ring opening of adsorbed cyclo[C(CH$_2$CH$_3$)(O)CHCHCHCH] to CH$_3$CH$_2$C(O)CHCHCHCH* on Ru(0001) by rev-vdW-DF2 (remark: this method missed its lab check) => E$_a$ from the adsorbed reactant 0.60 eV
reaction Mo(CH2CHCH2)Cp(CO)* → MoCp(CO)* + CH2CHCH2* on Mo(111) by rev-vdW-DF2 (remark: this method missed its lab check; further bonds break past the saddle) => E$_a$ from the adsorbed reactant 0.43 eV
the reaction CH3CO* → CH3C* + O* on Ru/Si-terminated CsCl-type RuSi(110) by rev-vdW-DF2 (remark: this method missed its lab check) => E$_a$ from the adsorbed reactant 1.13 eV
CCHCHCHCC* dissociation into CCHCHCHC* and C* on the Al/Sc-terminated Al$_3$Sc(111) surface by RPBE//rev-vdW-DF2 => E$_a$ from the adsorbed reactant 0.96 eV
reaction HiPr-amd* → iPr-amd* + H* on Al/Co-terminated CoAl(110), HiPr-amd: N,N'-diisopropylacetamidine, iPr-amd: N,N'-diisopropylacetamidinate by RPBE//rev-vdW-DF2 (remark: the program warned about an electronic state; the reactant is unbound in this method, so this means little) => E$_a$ from the adsorbed reactant 0.75 eV
the reaction CH3N* → CH3* + N* on Co/Si-terminated CoSi2(110) by r2SCAN+rVV10//rev-vdW-DF2 (remark: the same calculation in rev-vdW-DF2 missed its lab check) => E$_a$ from the adsorbed reactant 2.53 eV
reaction SiH2SiH2* → 2 SiH2* on Si-terminated MnP-type RhSi(011) (axes b < a < c) by rev-vdW-DF2 (remark: this method missed its lab check) => E$_a$ from the adsorbed reactant 0.58 eV
loss of one H atom from adsorbed HCN to the Co(0001) surface, leaving CN* and H* by r2SCAN+rVV10//rev-vdW-DF2 (remark: the same calculation in rev-vdW-DF2 missed its lab check) => E$_a$ from the adsorbed reactant 1.03 eV, transition-state energy referenced to the vapour-phase reactant -1.05 eV
dissociation of adsorbed Si$_2$Cl$_6$ into 2 adsorbed SiCl$_3$ on the Si-terminated Mo$_3$Si(110) surface by rev-vdW-DF2 (remark: this method missed its lab check; only an estimate, as no saddle converged) => E$_a$ from the adsorbed reactant 0.08 eV, transition-state energy referenced to the vapour-phase reactant -0.58 eV
CCHCHCCHC* dissociation to CCHCHC* and CHC* on the silicon-terminated (021) surface of C49-phase TiSi$_2$ (a < c < b setting) by rev-vdW-DF2 (remark: this method missed its lab check) => E$_a$ from the adsorbed reactant 1.13 eV
the reaction NH2N* → NH2* + N* on Rh(211) by r2SCAN+rVV10//rev-vdW-DF2 (remark: the same calculation in rev-vdW-DF2 missed its lab check; the slab's lower magnetic state isn't used) => E$_a$ from the adsorbed reactant 0.39 eV
hydrogen transfer from CH$_2$CH* to the Sc/Si-terminated ScSi(010) surface (c < a < b axis convention) to give CH$_2$C* and H* by optB88-vdW//rev-vdW-DF2 (remark: the same calculation in rev-vdW-DF2 missed its lab check) => E$_a$ from the adsorbed reactant 0.93 eV
surface reaction SiI$_3$CH$_2$CHCH$_2$_ads → CH$_2$CHCH$_2$_ads + SiI$_3$_ads at the Co/Si-terminated (100) surface of CoSi by optB88-vdW//rev-vdW-DF2 (remark: the same calculation in rev-vdW-DF2 missed its lab check; a lower path, on which other bonds change too, may exist) => E$_a$ from the adsorbed reactant 1.03 eV, transition-state energy referenced to the vapour-phase reactant -1.33 eV
the reaction Al(CH3CH(CH2)CH3)2(dmap)* → Al(CH3CH(CH2)CH3)(dmap)* + CH3CH(CH2)CH3* on Al-terminated θ-CuAl2(001), dmap: 1-dimethylamino-2-propoxide by rev-vdW-DF2 (remark: this method missed its lab check) => E$_a$ from the adsorbed reactant 0.86 eV, transition-state energy referenced to the vapour-phase reactant -0.89 eV
surface reaction Al(CH$_2$CHCH$_2$)(C$_2$H$_5$)_ads → Al(CH$_2$CHCH$_2$)_ads + C$_2$H$_5$_ads at the Al/Rh-terminated (110) surface of RhAl by optB88-vdW//rev-vdW-DF2 (remark: the same calculation in rev-vdW-DF2 missed its lab check; a bond is so stretched that an adsorbate may be little more than its pieces; the path may not begin at the reactant's pose) => E$_a$ from the adsorbed reactant 0.84 eV
CH$_3$ loss from Si(CH$_3$)$_2$(OC(CH$_3$)(CHC(CH$_3$)(O)))* to give Si(CH$_3$)(OC(CH$_3$)(CHC(CH$_3$)(O)))* and CH$_3$* on Ni(111) by optB88-vdW//rev-vdW-DF2 (remark: the same calculation in rev-vdW-DF2 missed its lab check) => E$_a$ from the adsorbed reactant 0.52 eV
on-surface decomposition Al(CH$_3$CH(CH$_2$)CH$_3$)* → Al* + CH$_3$CH(CH$_2$)CH$_3$* over Al/Ni-terminated NiAl(110) by optB88-vdW//rev-vdW-DF2 (remark: the same calculation in rev-vdW-DF2 missed its lab check; the saddle has no imaginary mode on a rigid slab) => E$_a$ from the adsorbed reactant 1.51 eV
reaction Ti(N(CH3)2)2NCl* → Ti(N(CH3)2)2Cl* + N* on N/Ti-terminated TiN(100) by r2SCAN+rVV10//rev-vdW-DF2 (remark: the same calculation in rev-vdW-DF2 missed its lab check) => E$_a$ from the adsorbed reactant 3.21 eV
loss of one H atom from adsorbed WO(OH) to the W(110) surface, leaving WO$_2$* and H* by RPBE//rev-vdW-DF2 => E$_a$ from the adsorbed reactant 0.70 eV
the reaction SiHCl* → SiH* + Cl* on Ir(111) by optB88-vdW//rev-vdW-DF2 (remark: the same calculation in rev-vdW-DF2 missed its lab check) => E$_a$ from the adsorbed reactant 0.16 eV
AlH dissociation step on Al-terminated Al$_3$Ti(110) (AlH(a) → Al(a) + H(a)) by optB88-vdW//rev-vdW-DF2 (remark: the same calculation in rev-vdW-DF2 missed its lab check) => E$_a$ from the adsorbed reactant 0.64 eV
formation of SiCl$_3$* and dmap* from SiCl$_3$OCH(CH$_2$N(CH$_3$)$_2$)(CH$_3$)* on the Ni-terminated (100) facet of δ-Ni$_2$Si (indexed with b < a < c), dmap: 1-dimethylamino-2-propoxide by r2SCAN+rVV10//rev-vdW-DF2 (remark: the same calculation in rev-vdW-DF2 missed its lab check; it probably has a faster way to split; DFT didn't follow the whole path) => E$_a$ from the adsorbed reactant 0.91 eV, transition-state energy referenced to the vapour-phase reactant -1.09 eV
cleavage of Ir(CH$_2$CHCH$_2$)$_3$* into Ir(CH$_2$CHCH$_2$)$_2$* and CH$_2$CHCH$_2$* on IrSi(011) terminated by Si (axis convention b < a < c) by RPBE//rev-vdW-DF2 (remark: the barrier may be far too high, as the path may not begin at the reactant's lowest pose; DFT didn't follow the whole path) => E$_a$ from the adsorbed reactant 1.03 eV, transition-state energy referenced to the vapour-phase reactant 0.37 eV
bond cleavage in Mo(NH)(OH)* yielding Mo(OH)N* and H* on the Mo/N-terminated (001) facet of β-phase Mo$_2$N by rev-vdW-DF2 (remark: this method missed its lab check) => E$_a$ from the adsorbed reactant 1.24 eV